{"compound": "alpha-quartz SiO₂", "space_group": "P3₂21", "system": "B_{Si}–Al_{Si} pair, charge state -1, C1 symmetry", "method": "HSE06 at r²SCAN's lattice", "average distance between the defect B atom and 3 neighboring O atoms [Å]": 1.434}